Simulation summary

Compound & System & Functional & Remark & Result \\
\hline
Ag atom dissolved interstitially in amorphous Ru$_{50}$Ti$_{50}$ & initially placed in the largest voids and relaxed, averaged over sites & r2SCAN & a learned potential made the glass & net Bader charge on Ag in the relaxed resting position -0.76 e; volume assigned to silver at rest by Bader partitioning of the charge density 18.6 Å^3; Ag magmom, relaxed site 0 Bohr magnetons; shortest interatomic distance from Ag after relaxation 2.58 Å \\
P42/nmc tetragonal HfO$_{2}$ containing 9.38% lanthanum and 9.38% vanadium on the metal sites & stress-free, Hf$_{26}$La$_{3}$V$_{3}$O$_{64}$ SQS supercell, one configuration & r2SCAN+rVV10 & not checked against measurements; the tetragonal cell is distorted, and is tetragonal only on average & bulk modulus (Voigt–Reuss–Hill average) 167 GPa; shear modulus (Voigt–Reuss–Hill average) 40 GPa \\